## trivalent silicon defect bonded to three Si atoms near the interface of Hf<sub>0.5</sub>Zr<sub>0.5</sub>O<sub>2</sub>/SiO<sub>2</sub> on Si(001), 0.6 Å into the Si from interface 1, the upper (001) face of Si against SiO2
r2SCAN meta-GGA results
remark: one site in one model; shallow levels aren't counted
preferred charge state for a Fermi level at the Si valence-band edge: 0.00 e
stable charge state at the Si CBM: -1 e

## SiO<sub>2</sub>/Si(001), Si dangling bond (backed by three Si, a model of the Pb1 centre) with added O near the interface, 0.7 Å into the Si from interface 2
r2SCAN meta-GGA results
remark: one site in one model; shallow levels aren't counted; a lower structure may be missing; the passivant also bonds to other atoms; the defect moves or rebonds away from this site; a nearby site is lower
preferred charge state for a Fermi level at the Si valence-band edge: 0.00 e
stable charge state at the Si CBM: -1 e

## trivalent silicon defect bonded to two Si atoms and one O atom near the interface of La-doped HfO<sub>2</sub>/SiO<sub>2</sub> on Si(001), 0.5 Å into the Si from interface 1, the upper (001) face of Si against SiO2
HSE06 hybrid DFT results
remark: one site in one model; shallow levels aren't counted
preferred charge state for a Fermi level at the Si valence-band edge: 1 e
stable charge state at the Si CBM: -1 e

## interstitial hydrogen near the interface between HfO<sub>2</sub> and Si(001), 0.9 Å into the Si from interface 1, the upper (001) face of Si against HfO2, bonded to 1 O at charge +1, bonded to 1 Si at charge -1
TASK results
remark: one site in one model; shallow levels aren't counted; its depth differs with its charge
preferred charge state for a Fermi level at the Si valence-band edge: 1 e
stable charge state at the Si CBM: -1 e